clean TiN(100) surface after addition of 11.2 Cl/nm², recoil ejection of Cl from the surface, PKA: outermost Cl with 1 Cl–Ti bond to the surface, E_PKA = 3.312 eV, direction: outward normal, cell: 0.71 nm², temperature: 0 K, one trajectory by r2SCAN molecular dynamics (remark: the fragment may still share charge with the slab where its flight was stopped) -> normal kinetic energy of the Cl atom at 14.25 fs 2.43 eV, normal kinetic energy of the Cl atom at 27.6 fs 1.57 eV, normal kinetic energy of the Cl atom at 47.24 fs 0.94 eV, normal kinetic energy of the Cl atom at 72.51 fs 0.67 eV
Cl-modified W(110) (10.6 Cl nm⁻² added to the bare surface), recoil ejection of Cl from the surface, PKA: outermost Cl with 1 Cl–W bond to the surface, E_PKA = 3.765 eV, direction: outward normal, cell: 0.85 nm², temperature: 0 K, one trajectory by r2SCAN molecular dynamics (remark: the fragment may still share charge with the slab where its flight was stopped) -> normal kinetic energy of the Cl atom at 13.37 fs 3.04 eV, normal kinetic energy of the Cl atom at 25.01 fs 2.34 eV, normal kinetic energy of the Cl atom at 41.28 fs 1.65 eV, normal kinetic energy of the Cl atom at 57.19 fs 1.24 eV, normal kinetic energy of the Cl atom at 79.39 fs 0.92 eV, normal kinetic energy of the Cl atom at 104.7 fs 0.74 eV
Si(111), with one H on each top Si atom, then modified (H replaced by Cl: 7.8 per nm²), recoil ejection of Cl from the surface, kick along the outward normal to the Cl atom, which has 1 Cl-Si bond to the surface and is outermost, 1.15 nm² cell at 0 K, one trajectory after a recoil of 4.972 eV by r2SCAN molecular dynamics -> normal kinetic energy of the Cl atom at 10.26 fs 3.93 eV, normal kinetic energy of the Cl atom at 23.04 fs 2.52 eV, normal kinetic energy of the Cl atom at 39.4 fs 1.42 eV, normal kinetic energy of the Cl atom at 57.49 fs 0.82 eV, normal kinetic energy of the Cl atom at 85.31 fs 0.53 eV
Cl-modified Cu(111) (6.1 Cl nm⁻² added to the bare surface), recoil ejection of Cl from the surface, T = 0 K, cell area A = 0.66 nm², E_recoil = 3.812 eV, outward and ⊥ surface, outermost Cl bound to 3 substrate Cu atoms, single trajectory by r2SCAN molecular dynamics -> normal kinetic energy of the Cl atom at 13.27 fs 3.10 eV, normal kinetic energy of the Cl atom at 24.9 fs 2.28 eV, normal kinetic energy of the Cl atom at 41.75 fs 1.45 eV, normal kinetic energy of the Cl atom at 63.04 fs 0.91 eV, normal kinetic energy of the Cl atom at 84.55 fs 0.67 eV
chlorine-terminated Si0.5Ge0.5 (100) in the 2×1 reconstruction with singly capped dimer atoms, recoil ejection of Cl from the surface, kick 25° from the outward normal at a random open azimuth to the Cl atom, which has 1 Cl-Ge bond to the surface and is outermost, 1.22 nm² cell at 0 K, one trajectory after a recoil of 4.577 eV by r2SCAN molecular dynamics -> normal kinetic energy of the Cl atom at 12.35 fs 2.90 eV, normal kinetic energy of the Cl atom at 27.36 fs 1.71 eV, normal kinetic energy of the Cl atom at 45.75 fs 0.90 eV, normal kinetic energy of the Cl atom at 72.04 fs 0.51 eV, normal kinetic energy of the Cl atom at 102.73 fs 0.38 eV, normal kinetic energy of the Cl atom at 142.47 fs 0.32 eV
α-cristobalite SiO2(101) with 4.9 single silanols per nm², then modified (added HCl: 0.6 per nm²), recoil ejection of Cl from the surface, single trajectory, Cl bonded to 1 surface Si atom and 1.59 Å lower than the highest atom, given 6.793 eV of kinetic energy along the outward normal, 1.63 nm² supercell, T = 0 K by r2SCAN molecular dynamics -> normal kinetic energy of the Cl atom at 101.79 fs 0.90 eV
chlorinated monoclinic HfO2(-111), with 2.3 terminal Cl and 6.9 bridging Cl per nm², recoil ejection of Cl from the surface, 6.276 eV primary knock-on atom Cl, 0.69 Å deeper than the outermost atom, 2 Cl–Hf bonds to the slab, directed along the normal toward vacuum, 1.31 nm² cell, 0 K, one simulation by r2SCAN molecular dynamics -> normal kinetic energy of the Cl atom at 98.29 fs 0.96 eV
Cl-modified Ru(0001) (11.9 Cl nm⁻² added to the bare surface), recoil ejection of Cl from the surface, PKA: outermost Cl with 1 Cl–Ru bond to the surface, E_PKA = 2.976 eV, direction: outward normal, cell: 0.76 nm², temperature: 0 K, one trajectory by r2SCAN molecular dynamics -> normal kinetic energy of the Cl atom at 14.65 fs 2.34 eV, normal kinetic energy of the Cl atom at 28.03 fs 1.73 eV, normal kinetic energy of the Cl atom at 47.21 fs 1.13 eV, normal kinetic energy of the Cl atom at 71.15 fs 0.73 eV, normal kinetic energy of the Cl atom at 97.94 fs 0.53 eV